Calculated properties

| Compound | Symmetry | Theory | Net moment [μB/atom] |
|---|---|---|---|
| AuSrSF | Cmme | DFT-r2SCAN | 0.00 |